{"compound": "CdCuInMgSe4", "space_group": "No. 8", "method": "r²SCAN+rVV10", "alloy formation enthalpy from the Cm parent compounds Mg2CuInSe4 and Cd2CuInSe4 [meV/atom]": 0.264}